| Formula | Symmetry | System | Method | Adsorption energy of CO by RPBE [eV] |
|---|---|---|---|---|
| Bi2 In2 Se5 | P-3m1 | (0001) slab | RPBE | -0.01 |
| Ge1 Hf1 Pt1 | Pnma | (210) slab, slab: large | RPBE | -1.01 |
| Heusler Cu2TiIn | Fm-3m | (110) surface | RPBE | -1.63 |
| Mg1 Pt1 | P4/mmm | (101) slab | RPBE | -1.02 |